Computed values

Compound; Symmetry; Method; Atomic volume [Å³ per atom]
Al₄Ca₄Si₄H₃; P3m1, no. 156; DFT-PBEsol; 17.5